Simulation summary

Q: What does LAK on r2SCAN geometries give for an O atom (bonded to 1 In, 1 Ga and 1 Zn at 1.88 to 2.09 Å) in amorphous InGaZnO4 of low density (4.75 g/cm³) (defect-free, quenched sample 1) (remark: such values missed their lab check; a learned potential made the glass)?
A: The ¹⁷O quadrupolar coupling constant C_Q is 4.32 MHz.

Task: estimate the HSE06 on r2SCAN geometries result for an O atom (bonded to 2 In and 1 Ga; 2.46 Å from the defect) at interstitial H (charge -1; as H on metal; nearest metals Ga at 1.7 Å, In at 1.9 Å, Zn at 2.7 Å, In at 3.1 Å and Zn at 3.2 Å) in amorphous indium gallium zinc oxide with an atomic ratio of In:Ga:Zn = 1:1:2 (remark: such values missed their lab check; a learned potential made the glass; usually not the lowest form at this charge).
Answer: ¹⁷O quadrupolar coupling constant C_Q 5.96 MHz

Q: What does LAK on r2SCAN geometries give for an O atom (bonded to 1 Ga and 3 Zn; 3.08 Å from the defect) at interstitial H (charge -1; as H on metal; nearest metals Zn at 1.7 Å, Ga at 1.8 Å, In at 2.6 Å, Ga at 3.2 Å and Zn at 3.2 Å) in amorphous indium gallium zinc oxide with an atomic ratio of In:Ga:Zn = 3:1:2 (remark: such values missed their lab check; a learned potential made the glass; usually not the lowest form at this charge)?
A: The ¹⁷O quadrupolar coupling constant C_Q is -2.51 MHz.

Q: What does HSE06 on r2SCAN geometries give for an O atom (bonded to 2 In and 1 Ga; 2.48 Å from the defect) at interstitial H (charge -1; as H on metal; nearest metals Ga at 1.7 Å, In at 2.0 Å, In at 2.7 Å, Ga at 3.0 Å and In at 3.6 Å) in amorphous ternary oxide containing indium and gallium in a mole ratio of 1 to 1 (remark: such values missed their lab check; a learned potential made the glass; usually not the lowest form at this charge)?
A: The ¹⁷O quadrupolar coupling constant C_Q is -3.10 MHz.

Task: estimate the r²SCAN result for an O atom (bonded to 2 In and 2 Zn at 1.87 to 2.49 Å) in amorphous indium gallium zinc oxide with an atomic ratio of In:Ga:Zn = 5:1:3 (quenched, defect-free, sample ID 2) (remark: such values missed their lab check; a learned potential made the glass).
Answer: ¹⁷O quadrupolar coupling constant C_Q -2.23 MHz and η (EFG) 0.28

Q: What does LAK on r2SCAN geometries give for an O atom (bonded to 2 In and 2 Zn; 3.60 Å from the defect) at interstitial H (charge +1; as a hydroxyl; nearest metals Zn at 2.2 Å, Zn at 2.3 Å, In at 2.4 Å, Zn at 2.8 Å and In at 2.9 Å) in amorphous ternary oxide containing indium and zinc in a mole ratio of 1 to 1 (remark: such values missed their lab check; a learned potential made the glass)?
A: The ¹⁷O quadrupolar coupling constant C_Q is 1.32 MHz.

Q: What does r2SCAN with semicore states give for an O atom (bonded to 2 In and 2 Zn at 1.97 to 2.19 Å) in amorphous In-Ga-Zn oxide (In:Ga:Zn = 1:1:4) (defect-free, quenched sample 2) (remark: such values missed their lab check; a learned potential made the glass)?
A: The ¹⁷O quadrupolar coupling constant C_Q is 1.81 MHz.

Task: estimate the HSE06 on r2SCAN geometries result for an O atom (bonded to 2 In and 1 Ga; 3.53 Å from the defect) at interstitial H (charge +1; as a hydroxyl; nearest metals Ga at 2.5 Å, Ga at 2.5 Å, In at 2.6 Å, Ga at 2.7 Å and In at 3.1 Å) in amorphous indium gallium zinc oxide with an atomic ratio of In:Ga:Zn = 2:2:1 (remark: such values missed their lab check; a learned potential made the glass; the sign means little, as η is near 1).
Answer: ¹⁷O quadrupolar coupling constant C_Q 4.54 MHz

Task: estimate the HSE06 on r2SCAN geometries result for an O atom (bonded to 4 Zn; 3.01 Å from the defect) at an O vacancy (charge 0; the missing O was bonded to 1 Ga and 3 Zn; nearest metals Zn at 1.3 Å, Zn at 1.6 Å, Zn at 1.8 Å, Ga at 2.3 Å and Zn at 3.3 Å) in amorphous Ga-Zn oxide (Ga:Zn = 1:5) (remark: such values missed their lab check; a learned potential made the glass).
Answer: ¹⁷O quadrupolar coupling constant C_Q 1.77 MHz

Q: What does LAK on r2SCAN geometries give for an O atom (bonded to 3 In; 3.56 Å from the defect) at an O vacancy (charge +2; the missing O was bonded to 3 In; nearest metals In at 2.2 Å, In at 2.6 Å, In at 2.7 Å, In at 3.4 Å and In at 3.7 Å) in In2O3 (amorphous) (remark: such values missed their lab check; a learned potential made the glass; includes a lasting rearrangement of the glass)?
A: The ¹⁷O quadrupolar coupling constant C_Q is 4.44 MHz.